Relaxed structures from a DFT study of interstitial O near the interface of amorphous ZrO2 on amorphous SiO2

They can include metastable forms and reference structures, such as a clean host or a free molecule. Learned potentials proposed many of the starting structures, and made any amorphous part.

A periodic cell (O151Si35Zr40), relaxed in r2SCAN:
226
Lattice="11 0 0 0 11 0 0 0 24.5741" pbc="T T T"
Si 8.022 2.376 0.231
O 7.095 3.761 0.213
Zr 3.288 10.725 0.283
O 0.761 8.651 0.419
O 1.265 3.254 0.534
O 7.046 1.254 0.926
Zr 4.364 7.566 0.95
O 9.341 2.817 1.093
Zr 10.723 4.669 1.106
O 8.852 5.793 1.136
O 6.289 8.003 1.244
Zr 10.779 10.269 1.236
O 1.563 0.258 1.292
O 9.056 8.699 1.378
Zr 7.283 10.081 1.512
O 3.971 0.81 1.918
O 9.096 0.157 2.003
O 3.375 9.214 1.976
Zr 2.261 2.118 2.109
O 0.599 5.978 2.323
O 4.158 3.266 2.433
O 3.432 6.669 2.521
Zr 5.68 1.912 2.743
Zr 7.831 4.917 2.66
O 0.287 1.698 3.044
O 7.423 2.95 3.005
O 0.225 9.104 2.957
O 5.879 10.781 2.97
Zr 9.316 1.92 3.168
O 9.773 4.212 3.162
Zr 1.71 7.684 3.31
O 7.606 9.138 3.322
O 1.784 3.707 3.396
O 5.882 5.301 3.376
Zr 9.389 8.226 3.449
Zr 3.758 4.911 3.63
Zr 3.732 10.448 3.603
O 8.214 6.492 3.888
O 2.598 1.059 4.004
O 8.273 0.58 4.429
Zr 0.276 5.085 4.396
O 10.896 7.162 4.556
O 2.732 8.817 4.609
O 5.384 1.705 4.687
O 2.137 6.026 4.665
Zr 6.777 10.074 4.925
Zr 1.156 2.066 5.072
O 9.991 2.427 5.239
Zr 6.495 6.148 5.213
O 4.777 10.156 5.274
O 3.837 3.86 5.376
O 9.245 9.013 5.365
O 4.492 6.27 5.539
O 6.242 8.144 5.488
O 0.324 0.22 5.669
O 7.41 4.399 5.677
O 1.21 3.946 5.867
O 10.095 5.377 6.112
Zr 9.268 0.405 6.184
Zr 4.248 8.348 6.281
Zr 4.487 2.198 6.435
Zr 9.888 7.419 6.522
Zr 8.957 3.692 6.642
O 2.443 1.636 6.719
Zr 2.755 5.192 6.676
O 7.383 10.643 6.793
O 7.923 6.513 6.956
Zr 1.049 10.146 7.185
O 8.426 1.846 7.281
O 0.601 8.108 7.29
O 2.97 9.769 7.323
O 4.947 0.544 7.604
O 3.177 7.022 7.554
O 5.962 2.85 7.727
O 8.107 7.809 7.653
O 10 10.347 7.822
O 3.449 3.709 8.023
O 1.246 5.501 8.127
O 5.156 8.693 8.052
O 0.069 2.963 8.173
Zr 6.83 0.933 8.355
O 5.689 5.755 8.488
O 8.801 4.234 8.592
Zr 1.879 2.252 8.677
O 1.188 0.308 8.821
Zr 7.732 6.046 9.078
Zr 1.735 7.338 9.058
Zr 4.015 10.418 9.068
O 9.768 6.479 9.331
Zr 5.168 3.924 9.361
Zr 10.818 4.605 9.356
Zr 4.871 7.403 9.564
O 3.5 1.407 9.66
O 3.162 8.654 9.739
O 6.072 10.432 9.734
O 8.482 1.025 9.764
Zr 10.234 10.681 9.832
O 0.427 8.837 9.85
O 3.409 6.075 10.13
O 6.89 7.516 10.14
O 6.042 2.169 10.225
O 1.418 3.52 10.449
O 6.949 4.567 10.352
Zr 8.034 2.847 10.712
O 0.907 6.153 10.678
O 9.055 9.259 10.799
O 9.861 3.728 11.04
O 4.046 3.762 11.144
Zr 10.34 7.576 11.086
O 10.946 0.928 11.156
Zr 7.053 9.371 11.16
O 5.058 8.399 11.509
O 3.876 10.681 11.5
Zr 4.233 1.748 11.611
Zr 2.53 5.087 11.667
Zr 0.247 2.614 12.069
O 8.88 6.6 12.123
Si 4.152 9.387 12.424
O 7.306 10.882 12.378
O 2.394 1.976 12.561
O 8.003 2.375 12.61
O 0.35 7.785 12.76
O 5.513 1.684 13.101
Si 7.055 1.213 13.246
O 0.97 4.364 13.201
O 3.442 5.933 13.238
O 7.212 8.226 13.21
O 2.886 8.739 13.197
Si 8.33 7.06 13.545
O 5.166 9.795 13.661
O 0.3 1.873 13.944
Si 1.851 1.475 14.039
O 2.025 10.911 14.212
Si 0.029 7.606 14.32
O 7.653 5.883 14.417
Si 6.123 8.708 14.37
O 9.604 4.178 14.468
O 9.425 7.809 14.488
Si 0.197 4.591 14.646
Si 4.285 6.074 14.599
Si 2.275 9.381 14.565
O 5.313 7.349 14.652
O 7.448 0.941 14.787
O 5.037 4.644 14.824
O 0.395 6.166 14.924
O 2.758 2.239 15.115
O 0.912 8.71 15.092
Si 8.364 4.764 15.355
O 7.018 9.414 15.527
O 3.345 9.294 15.774
O 7.19 3.802 15.958
O 0.653 3.879 16.025
O 3.435 6.306 15.981
Si 7.661 10.875 15.958
Si 5.576 3.93 16.181
O 9.214 10.929 16.443
O 4.917 2.476 16.495
Si 3.363 2.038 16.597
O 9.108 5.43 16.621
O 3.064 0.541 17.093
O 0.292 1.451 17.092
Si 3.357 9.973 17.234
O 6.869 0.327 17.287
Si 0.867 2.973 17.337
O 5.06 4.85 17.438
Si 4.179 6.225 17.425
O 2.47 2.956 17.595
Si 9.982 0.677 17.667
O 5.279 7.389 17.679
O 4.789 9.895 17.889
Si 8.912 5.735 18.18
O 2.394 9.129 18.213
O 7.598 6.582 18.398
Si 6.179 10.418 18.406
O 9.133 1.832 18.468
O 3.075 6.502 18.581
O 0.137 3.506 18.691
O 10.18 6.588 18.678
Si 6.431 7.559 18.802
O 7.01 9.073 18.773
O 10.305 10.566 18.803
O 8.695 4.375 19.02
Si 9.671 3.13 19.292
Si 2.596 7.91 19.266
O 5.968 0.302 19.721
O 1.179 7.682 19.931
Si 10.655 7.253 20.057
O 5.917 7.143 20.285
Si 9.852 10.2 20.316
O 3.631 8.362 20.447
O 9.813 8.589 20.448
O 8.396 10.788 20.706
Si 6.989 0.547 20.928
O 9.662 2.886 20.912
O 7.186 2.136 21.044
O 10.52 6.137 21.235
Si 4.737 7.551 21.316
O 10.931 10.886 21.318
Si 8.353 2.879 21.872
O 4.009 6.245 21.938
O 6.261 0.02 22.265
O 7.835 4.349 22.297
O 5.415 8.51 22.459
O 1.147 7.48 22.701
Si 0.46 0.312 22.774
O 1.039 1.843 22.77
Si 10.784 6.549 22.78
O 2.65 4.064 22.956
O 5.241 4.178 22.967
Si 3.91 5.109 23.105
O 1.748 10.255 23.106
Si 6.111 9.759 23.23
O 8.517 2.068 23.283
O 9.539 7.441 23.259
Si 6.71 4.645 23.434
Si 2.022 2.761 23.699
Si 1.64 8.648 23.667
O 10.957 5.329 23.825
O 6.734 6.194 23.792
O 7.525 9.396 23.943
O 10.433 0.022 23.959
O 3.209 8.598 24.082
O 3.134 1.743 24.304
O 3.912 5.884 24.52
Zr 8.11 7.433 24.564
O 5.269 10.219 24.555

A periodic cell (O151Si35Zr40), relaxed in r2SCAN:
226
Lattice="11 0 0 0 11 0 0 0 24.5741" pbc="T T T"
Zr 8.029 7.396 0.031
O 7.034 3.71 0.059
Si 7.993 2.379 0.156
Zr 3.235 10.764 0.259
O 0.719 8.668 0.435
O 1.189 3.289 0.528
O 7.03 1.251 0.881
Zr 4.306 7.591 0.926
O 9.313 2.813 1.029
Zr 10.612 4.696 1.111
O 6.23 8.02 1.223
Zr 10.735 10.306 1.206
O 1.507 0.307 1.272
O 8.723 5.8 1.257
O 9.005 8.728 1.384
Zr 7.248 10.121 1.488
O 3.913 0.869 1.887
O 9.069 0.186 2.004
O 3.323 9.261 1.951
Zr 2.213 2.173 2.085
O 0.569 5.994 2.303
O 4.132 3.329 2.425
O 3.375 6.713 2.498
Zr 5.642 1.962 2.696
O 7.38 2.987 2.896
Zr 7.792 4.982 2.916
O 5.804 10.836 2.945
O 0.25 1.748 3.042
O 0.198 9.192 2.954
Zr 9.283 1.969 3.124
O 9.771 4.219 3.169
Zr 1.655 7.739 3.278
O 7.555 9.256 3.331
O 1.761 3.737 3.409
O 5.828 5.439 3.405
Zr 9.342 8.355 3.452
Zr 3.77 4.983 3.619
Zr 3.674 10.504 3.573
O 2.566 1.121 3.984
O 8.216 6.671 4.009
O 8.237 0.68 4.426
Zr 0.299 5.132 4.355
O 10.882 7.226 4.505
O 2.687 8.87 4.592
O 5.42 1.763 4.668
O 2.14 6.079 4.659
Zr 6.688 10.232 4.902
Zr 1.132 2.128 5.06
O 9.953 2.515 5.256
O 7.489 4.423 5.253
Zr 6.472 6.304 5.327
O 4.671 10.297 5.294
O 3.865 3.923 5.376
O 6.128 8.296 5.412
O 9.172 9.089 5.409
O 4.463 6.361 5.599
O 0.256 0.3 5.653
O 1.215 3.997 5.873
O 10.081 5.411 6.025
Zr 9.208 0.549 6.203
Zr 4.162 8.447 6.259
Zr 4.492 2.241 6.413
Zr 9.745 7.411 6.414
Zr 8.859 3.822 6.518
O 2.435 1.677 6.692
Zr 2.77 5.225 6.664
O 7.316 10.785 6.785
O 7.797 6.625 6.864
O 0.512 8.161 7.221
Zr 0.944 10.191 7.154
O 8.393 2.005 7.319
O 2.871 9.789 7.388
O 3.143 7.071 7.574
O 4.878 0.628 7.674
O 5.945 2.942 7.713
O 9.934 10.468 7.824
O 3.447 3.713 8.028
O 5.103 8.765 8.027
O 1.285 5.497 8.129
O 0.094 2.961 8.249
Zr 6.775 1.044 8.385
O 5.66 5.783 8.359
O 8.961 4.55 8.466
O 9.298 7.403 8.552
Zr 1.919 2.249 8.657
O 1.131 0.366 8.787
Zr 7.607 6.088 8.891
Zr 1.601 7.427 8.914
Zr 3.985 10.406 9.098
Zr 5.075 4.017 9.443
Zr 10.887 4.582 9.356
O 10.281 6.732 9.355
Zr 4.824 7.413 9.523
O 3.433 1.376 9.736
O 6.062 10.475 9.734
O 8.441 1.115 9.796
O 3.126 8.571 9.772
Zr 10.222 10.784 9.833
O 0.474 9.022 9.887
O 6.894 7.614 9.957
O 3.716 5.822 10.137
O 5.983 2.219 10.241
O 6.953 4.596 10.244
O 1.439 3.565 10.503
O 1.083 6.282 10.697
Zr 7.97 2.872 10.789
O 9.114 9.345 10.888
O 9.831 3.737 11.013
Zr 7.081 9.396 11.116
O 10.932 0.986 11.194
Zr 10.541 7.785 11.232
O 4.035 3.698 11.289
O 5.09 8.365 11.487
O 3.876 10.623 11.519
Zr 4.194 1.704 11.675
Zr 2.586 5.119 11.701
O 9.014 6.657 11.987
Zr 0.251 2.675 12.085
O 7.302 10.913 12.345
Si 4.196 9.337 12.44
O 2.358 1.908 12.626
O 7.924 2.427 12.679
O 0.521 7.717 12.907
O 7.289 8.196 13.123
O 5.478 1.628 13.165
O 0.985 4.388 13.248
Si 7.03 1.197 13.278
O 3.459 5.976 13.283
O 2.949 8.717 13.259
Si 8.402 7.013 13.419
O 5.251 9.749 13.639
Si 1.738 1.346 14.049
O 0.254 1.956 13.981
O 1.626 10.758 14.023
O 7.686 5.792 14.191
Si 6.229 8.666 14.318
Si 0.085 7.505 14.442
O 9.47 7.71 14.438
O 9.629 4.167 14.602
Si 4.342 6.09 14.621
O 5.42 7.319 14.631
Si 2.206 9.371 14.556
Si 0.232 4.519 14.719
O 7.487 0.895 14.794
O 5.033 4.626 14.812
O 0.417 6.081 15.08
O 2.737 1.812 15.207
O 0.976 8.58 15.242
Si 8.328 4.818 15.327
O 7.149 9.344 15.462
O 3.303 9.573 15.715
O 7.2 3.8 15.907
Si 7.745 10.806 15.933
O 3.572 6.372 16.041
O 0.708 3.777 16.071
Si 5.587 3.863 16.136
O 4.977 2.38 16.362
O 9.306 10.857 16.387
Si 3.46 1.907 16.644
O 8.826 5.721 16.577
O 0.429 1.317 17.086
O 6.935 0.193 17.272
Si 3.447 9.941 17.269
O 3.335 0.526 17.448
Si 0.976 2.851 17.357
O 5.032 4.684 17.435
Si 4.339 6.158 17.464
Si 10.092 0.555 17.629
O 2.581 2.915 17.557
O 5.624 7.114 17.682
O 4.922 9.582 17.745
Si 8.969 5.704 18.178
O 2.451 9.072 18.185
Si 6.24 10.235 18.349
O 9.235 1.687 18.433
O 10.331 6.45 18.614
O 3.287 6.526 18.635
O 0.27 3.325 18.74
O 8.824 4.203 18.72
O 7.14 8.953 18.765
O 10.385 10.432 18.755
O 7.816 6.471 18.949
Si 6.576 7.444 18.942
Si 9.751 3.008 19.227
Si 2.663 7.892 19.279
O 5.949 0.114 19.659
O 1.254 7.557 19.905
Si 10.717 7.16 20.013
Si 9.882 10.116 20.266
O 5.864 7.179 20.365
O 9.886 8.507 20.391
O 3.614 8.441 20.486
O 8.406 10.682 20.62
Si 6.99 0.433 20.842
O 9.627 2.867 20.846
O 7.185 2.025 20.92
O 10.502 6.101 21.23
O 10.909 10.864 21.284
Si 4.676 7.588 21.369
Si 8.296 2.824 21.778
O 3.89 6.295 21.941
O 7.725 4.29 22.141
O 6.276 10.962 22.206
O 5.356 8.496 22.543
Si 0.402 0.324 22.746
O 1.043 7.521 22.7
O 0.965 1.862 22.755
Si 10.686 6.575 22.772
O 5.155 4.211 22.881
O 2.559 4.105 22.952
Si 3.833 5.134 23.087
O 1.693 10.28 23.107
O 8.491 2.049 23.204
O 9.43 7.451 23.245
Si 6.082 9.766 23.241
Si 6.652 4.621 23.322
Si 1.937 2.794 23.687
O 6.738 6.166 23.706
Si 1.575 8.67 23.667
O 10.84 5.368 23.839
O 10.367 0.021 23.921
O 7.482 9.399 23.971
O 3.146 8.618 24.066
O 3.064 1.787 24.284
O 3.884 5.896 24.51
O 5.22 10.283 24.529

A periodic cell (O151Si35Zr40, charge +1, net moment 1 μB), relaxed in r2SCAN:
226
Lattice="11 0 0 0 11 0 0 0 24.5741" pbc="T T T"
O 7.051 3.72 0.086
Zr 8.053 7.381 0.085
Si 8.01 2.401 0.185
Zr 3.283 10.774 0.254
O 0.771 8.695 0.478
O 1.222 3.309 0.56
O 7.057 1.277 0.935
Zr 4.338 7.587 0.926
O 9.328 2.838 1.071
Zr 10.64 4.693 1.162
O 6.253 8.012 1.232
O 1.586 0.298 1.296
Zr 10.786 10.334 1.259
O 9.053 8.753 1.375
O 8.734 5.898 1.49
Zr 7.27 10.106 1.474
O 3.978 0.875 1.905
O 9.071 0.172 2.009
O 3.348 9.245 1.97
Zr 2.259 2.165 2.092
O 0.641 5.963 2.331
O 4.195 3.356 2.502
O 3.456 6.692 2.533
Zr 5.691 1.958 2.725
O 0.251 1.644 3.01
O 7.405 3.04 2.987
O 0.218 9.151 2.978
O 5.848 10.788 2.961
Zr 9.294 1.962 3.092
O 9.836 4.186 3.237
Zr 7.872 5.022 3.172
Zr 1.694 7.711 3.278
O 7.549 9.114 3.29
O 1.72 3.641 3.45
Zr 9.364 8.273 3.401
Zr 3.728 10.48 3.561
Zr 3.904 5.014 3.709
O 5.933 5.449 3.676
O 2.58 1.06 3.993
O 8.179 0.644 4.365
Zr 0.366 5.078 4.397
O 8.344 6.649 4.363
O 10.928 7.18 4.501
O 2.713 8.827 4.618
O 5.375 1.707 4.673
O 2.193 6.036 4.692
Zr 6.712 10.054 4.879
Zr 1.133 2.047 5.035
O 9.979 2.371 5.227
O 9.22 9.146 5.313
O 4.726 10.184 5.286
O 3.865 3.865 5.42
O 7.631 4.372 5.486
O 6.182 8.143 5.516
O 0.258 0.173 5.686
Zr 6.527 6.149 5.727
O 4.475 6.276 5.679
O 1.249 3.906 5.889
Zr 9.193 0.418 6.016
O 10.175 5.346 6.127
Zr 4.177 8.364 6.236
Zr 9.788 7.373 6.323
Zr 4.469 2.162 6.408
O 2.394 1.57 6.714
Zr 9.065 3.667 6.673
Zr 2.761 5.178 6.69
O 7.329 10.688 6.731
O 8.021 6.662 7.127
O 0.511 8.118 7.196
Zr 1.006 10.116 7.178
O 8.488 1.805 7.292
O 2.877 9.765 7.437
O 3.17 7.042 7.579
O 4.917 0.563 7.68
O 5.958 2.875 7.654
O 9.694 10.072 7.874
O 3.408 3.638 8.04
O 5.131 8.722 8.008
O 9.048 8.908 7.95
O 0.04 3.084 8.124
O 1.258 5.527 8.133
O 5.798 5.733 8.223
Zr 6.816 0.982 8.338
O 0.66 0.459 8.63
Zr 1.82 2.242 8.611
O 8.791 4.209 8.639
Zr 1.66 7.42 8.926
Zr 7.789 6.023 9.073
Zr 4.094 10.335 9.128
Zr 5.111 3.986 9.343
Zr 10.837 4.635 9.381
O 9.802 6.512 9.366
Zr 4.9 7.34 9.458
O 3.236 1.201 9.665
O 6.142 10.432 9.723
O 8.502 1.096 9.797
O 3.186 8.512 9.773
O 0.414 8.947 9.769
O 6.942 7.591 9.945
O 3.747 5.781 10.046
Zr 10.169 10.808 10.013
O 5.979 2.178 10.141
O 6.857 4.625 10.345
O 1.385 3.527 10.445
O 1.067 6.248 10.634
Zr 7.973 2.917 10.727
O 9.087 9.271 10.901
O 4.007 3.629 11.136
O 9.838 3.712 11.059
Zr 10.416 7.634 11.09
Zr 7.064 9.337 11.18
O 10.989 0.864 11.344
O 3.934 10.562 11.443
O 5.11 8.293 11.452
Zr 4.178 1.659 11.579
Zr 2.611 5.066 11.618
Zr 0.253 2.663 12.122
O 8.952 6.603 12.074
O 7.344 10.9 12.327
Si 4.198 9.274 12.384
O 2.381 1.926 12.55
O 7.886 2.425 12.608
O 0.397 7.797 12.766
O 5.449 1.589 13.064
Si 7.012 1.193 13.228
O 1.026 4.356 13.197
O 3.51 5.896 13.185
O 7.269 8.187 13.183
O 2.933 8.68 13.19
Si 8.395 7.024 13.511
O 5.237 9.72 13.58
Si 1.863 1.434 14.042
O 0.322 1.887 13.975
O 2.026 10.863 14.163
Si 0.077 7.591 14.329
O 7.709 5.834 14.353
Si 6.176 8.655 14.351
O 9.663 4.158 14.464
O 9.47 7.773 14.474
Si 4.334 6.027 14.57
O 5.367 7.298 14.617
Si 2.324 9.35 14.553
Si 0.254 4.576 14.661
O 7.422 0.911 14.761
O 5.075 4.596 14.793
O 0.455 6.151 14.915
O 2.794 2.185 15.101
O 0.967 8.682 15.105
Si 8.406 4.744 15.34
O 7.051 9.382 15.499
O 3.412 9.29 15.743
O 7.23 3.783 15.936
O 3.473 6.276 15.939
Si 7.661 10.856 15.944
O 0.712 3.87 16.033
Si 5.612 3.895 16.162
O 9.213 10.927 16.424
O 4.954 2.44 16.47
Si 3.402 1.999 16.587
O 9.127 5.447 16.599
O 3.094 0.504 17.081
O 0.316 1.431 17.064
Si 3.371 9.935 17.227
O 6.843 0.287 17.26
Si 0.908 2.941 17.337
O 5.082 4.818 17.407
Si 4.207 6.197 17.395
Si 10.002 0.661 17.647
O 2.511 2.917 17.585
O 5.314 7.354 17.644
O 4.779 9.841 17.928
Si 8.932 5.721 18.171
O 2.371 9.075 18.155
O 9.152 1.814 18.44
O 7.612 6.55 18.411
Si 6.181 10.382 18.402
O 3.099 6.477 18.543
O 0.172 3.471 18.686
O 10.195 6.566 18.693
O 7.031 9.045 18.748
Si 6.443 7.534 18.791
O 10.337 10.558 18.787
O 8.722 4.344 18.977
Si 2.599 7.878 19.233
Si 9.696 3.106 19.27
O 5.978 0.27 19.713
O 1.211 7.608 19.942
Si 10.67 7.235 20.073
O 5.907 7.141 20.274
Si 9.878 10.202 20.303
O 3.638 8.379 20.39
O 9.865 8.595 20.445
O 8.41 10.766 20.675
Si 7.007 0.524 20.911
O 9.679 2.869 20.888
O 7.202 2.112 21.016
O 10.476 6.159 21.281
Si 4.72 7.57 21.288
O 10.927 10.914 21.323
Si 8.362 2.869 21.837
O 3.948 6.291 21.914
O 7.816 4.341 22.213
O 6.296 0.006 22.261
O 5.389 8.518 22.449
Si 0.435 0.348 22.782
O 1.007 1.881 22.793
Si 10.69 6.601 22.824
O 1.072 7.508 22.76
O 5.2 4.221 22.881
O 2.595 4.122 22.966
Si 3.877 5.147 23.072
O 1.724 10.291 23.127
Si 6.106 9.749 23.222
O 8.55 2.07 23.255
Si 6.687 4.635 23.349
O 9.455 7.494 23.309
Si 1.976 2.82 23.714
Si 1.607 8.682 23.696
O 6.759 6.175 23.751
O 10.796 5.384 23.899
O 10.421 0.047 23.978
O 7.496 9.369 23.974
O 3.185 8.634 24.074
O 3.101 1.817 24.332
O 3.913 5.913 24.495
O 5.257 10.248 24.539

A periodic cell (O151Si35Zr40, charge +1, net moment 1 μB), relaxed in r2SCAN:
226
Lattice="11 0 0 0 11 0 0 0 24.5741" pbc="T T T"
O 7.111 3.752 0.095
Zr 8.061 7.403 0.089
Si 8.05 2.415 0.185
Zr 3.316 10.759 0.253
O 1.247 3.312 0.562
O 0.801 8.746 0.551
O 7.076 1.289 0.891
Zr 4.34 7.582 0.913
O 9.346 2.838 1.105
Zr 10.697 4.634 1.2
O 6.246 8.037 1.153
O 1.645 0.292 1.317
O 9.086 8.825 1.307
Zr 7.284 10.13 1.402
Zr 10.806 10.399 1.37
O 8.744 6.127 1.717
O 4.035 0.874 1.901
O 3.435 9.274 1.955
O 9.021 0.18 2.074
Zr 2.294 2.141 2.091
O 0.66 5.936 2.339
O 4.189 3.37 2.506
O 3.458 6.703 2.531
Zr 5.697 1.964 2.726
O 5.94 10.775 2.936
O 0.212 1.545 2.976
O 7.414 3.021 3.015
O 0.168 9.098 3.006
Zr 9.272 1.927 3.155
O 7.525 8.942 3.176
O 9.838 4.159 3.26
Zr 7.874 5.015 3.269
Zr 1.697 7.693 3.306
Zr 9.351 8.096 3.262
O 1.652 3.571 3.448
Zr 3.807 10.481 3.565
Zr 3.935 5.036 3.717
O 5.941 5.449 3.716
O 2.596 1.037 3.964
Zr 0.367 5.041 4.425
O 8.13 0.56 4.473
O 8.351 6.607 4.477
O 10.91 7.134 4.492
O 5.293 1.696 4.639
O 2.759 8.829 4.585
O 2.19 6.025 4.678
Zr 6.864 9.893 4.76
Zr 1.18 2.028 5.03
O 4.878 10.096 5.216
O 10.005 2.306 5.266
O 9.127 9.099 5.252
O 3.869 3.871 5.403
O 7.62 4.324 5.514
O 0.347 0.14 5.614
O 6.251 8.064 5.587
O 4.462 6.275 5.687
O 1.257 3.893 5.898
Zr 6.514 6.093 5.855
Zr 9.327 0.344 6.07
O 10.145 5.296 6.13
Zr 4.206 8.363 6.232
Zr 9.741 7.342 6.273
Zr 4.475 2.178 6.419
O 2.444 1.603 6.698
Zr 9.043 3.593 6.702
Zr 2.77 5.171 6.697
O 7.39 10.353 6.992
O 8.267 1.725 7.139
O 8.059 6.614 7.188
O 0.439 8.091 7.189
Zr 0.986 10.103 7.182
O 2.914 9.732 7.343
O 4.993 0.525 7.58
O 3.17 7.033 7.589
O 5.91 2.919 7.722
O 7.81 9.305 7.719
O 9.976 10.453 7.792
O 3.412 3.681 8.037
O 5.133 8.741 8.017
O 0.027 2.969 8.142
O 1.238 5.501 8.112
O 5.808 5.742 8.211
Zr 6.743 1.097 8.486
Zr 1.864 2.223 8.654
O 8.78 4.148 8.655
O 1.141 0.321 8.796
Zr 1.633 7.394 8.907
Zr 7.796 6.018 9.135
Zr 4.002 10.362 9.062
Zr 5.085 4.016 9.393
Zr 10.849 4.599 9.363
O 9.805 6.468 9.38
Zr 4.875 7.365 9.46
O 3.489 1.352 9.621
O 3.153 8.531 9.741
O 0.402 8.9 9.746
O 8.485 1.147 9.761
O 6.027 10.5 9.78
Zr 10.191 10.747 9.82
O 6.92 7.601 9.939
O 3.762 5.775 10.059
O 6.04 2.224 10.184
O 1.414 3.516 10.419
O 6.858 4.643 10.376
O 1.069 6.237 10.622
Zr 8.034 2.947 10.738
O 9.072 9.277 10.786
O 10.946 0.938 11.148
O 9.879 3.768 11.071
Zr 10.4 7.632 11.073
Zr 7.053 9.369 11.139
O 4.023 3.643 11.205
O 5.081 8.33 11.427
O 3.816 10.58 11.44
Zr 4.207 1.652 11.598
Zr 2.595 5.06 11.64
O 8.916 6.615 12.045
Zr 0.257 2.61 12.088
O 7.396 10.884 12.325
Si 4.156 9.297 12.363
O 2.378 1.899 12.532
O 7.98 2.406 12.609
O 0.383 7.795 12.748
O 5.523 1.59 13.048
O 7.245 8.198 13.147
Si 7.084 1.187 13.218
O 1.026 4.34 13.182
O 3.486 5.909 13.194
O 2.928 8.66 13.199
Si 8.369 7.037 13.487
O 5.214 9.746 13.549
O 0.311 1.835 13.938
Si 1.859 1.413 14.025
O 2.042 10.848 14.171
O 7.695 5.847 14.34
Si 0.061 7.59 14.31
Si 6.155 8.675 14.313
O 9.453 7.78 14.445
O 9.648 4.167 14.455
Si 0.242 4.572 14.633
Si 4.324 6.045 14.567
O 5.35 7.319 14.595
Si 2.32 9.33 14.559
O 7.489 0.908 14.751
O 5.069 4.615 14.787
O 0.439 6.147 14.892
O 2.782 2.181 15.081
O 0.951 8.675 15.095
Si 8.398 4.761 15.331
O 7.04 9.383 15.466
O 3.398 9.269 15.76
O 7.223 3.798 15.929
O 3.472 6.29 15.942
Si 7.664 10.842 15.933
O 0.698 3.853 16
Si 5.605 3.907 16.153
O 4.942 2.452 16.45
O 9.2 10.875 16.472
Si 3.394 2 16.567
O 9.115 5.47 16.592
O 3.096 0.503 17.064
O 0.3 1.417 17.052
O 6.796 0.288 17.211
Si 3.355 9.933 17.235
Si 0.892 2.932 17.309
O 5.078 4.823 17.404
Si 4.214 6.21 17.392
O 2.495 2.912 17.563
O 5.333 7.357 17.628
Si 10.003 0.641 17.664
O 4.752 9.836 17.962
Si 8.935 5.722 18.169
O 2.347 9.086 18.17
O 9.141 1.797 18.442
O 7.638 6.58 18.432
Si 6.164 10.398 18.381
O 3.111 6.496 18.544
O 0.155 3.47 18.653
O 10.212 6.531 18.718
O 7.027 9.07 18.732
Si 6.452 7.553 18.782
O 10.373 10.572 18.827
O 8.703 4.333 18.951
Si 9.686 3.102 19.25
Si 2.594 7.886 19.242
O 5.992 0.319 19.673
O 1.218 7.594 19.968
Si 10.677 7.217 20.095
O 5.908 7.159 20.261
Si 9.88 10.191 20.326
O 3.631 8.384 20.402
O 9.869 8.581 20.448
O 8.403 10.753 20.66
Si 7.012 0.533 20.885
O 9.694 2.881 20.869
O 7.223 2.113 21.027
O 10.494 6.15 21.315
Si 4.72 7.566 21.281
O 10.886 10.895 21.395
Si 8.389 2.878 21.831
O 3.967 6.272 21.901
O 7.831 4.348 22.2
O 6.277 10.996 22.212
O 5.383 8.504 22.451
Si 0.424 0.345 22.838
O 1.014 1.874 22.812
O 1.068 7.488 22.841
O 5.226 4.215 22.897
Si 10.678 6.597 22.86
O 2.613 4.109 22.958
Si 3.896 5.136 23.066
Si 6.112 9.749 23.187
O 1.715 10.287 23.155
O 8.601 2.096 23.255
Si 6.716 4.638 23.347
O 9.451 7.517 23.301
Si 1.998 2.811 23.713
Si 1.596 8.69 23.748
O 6.795 6.174 23.755
O 7.513 9.378 23.923
O 10.724 5.385 23.956
O 10.441 0.082 24.071
O 3.19 8.634 24.078
O 3.119 1.818 24.347
O 3.918 5.904 24.487
O 5.288 10.281 24.506
